Simulation summary

When the gas-phase reaction Hf(CH3)2Cp2 + Si(O)(OSiH3)3 → Hf(CH2)(CH3)Cp2 + Si(OH)(OSiH3)3 (second reactant: a molecular model of a non-bridging oxygen, which is an Si-O radical; surface modeled: silica) is calculated with ωB97X-D3(BJ), the first product's Hirshfeld charge on hafnium is 0.51 e, the interatomic distance R(O-H) of the newly created bond in the second product is 0.96 Å, the BO_Mayer(O–H) of the new bond in product 2 is 0.93 and the q_Hirshfeld(O) at the reaction site in the second product is -0.31 e.